DFT results

Calculations on RuO(OH) (Pmn21) with DFT (r2SCAN) yield a bulk modulus B0 of 193 GPa.
With r2SCAN+U, we obtain for NaAg3Bi2Ni4V6O24 (I212121) a bulk modulus B0 of 116 GPa.
With DFT (PBEsol), we obtain for Ba6SrBi3F8 (P4/mmm) a bulk modulus B0 of 43 GPa.
With DFT (r2SCAN), we obtain for LuBN2 (P21) a bulk modulus B0 of 158 GPa.